Compound; Symmetry; System; Method; Energy of adsorption of COOH from the Heyd–Scuseria–Ernzerhof (HSE06) functional [eV]; HSE06-calculated ΔΔE_ads(COOH − HCOO) [eV]; Energy of adsorption of HCOO from the Heyd–Scuseria–Ernzerhof (HSE06) functional [eV]
La-Ni-Zn compound LaNi5Zn7; Imm2; (001) facet; the study of adsorption in HSE06 (starting from r2SCAN's structures); -1.39; 1.447; -2.84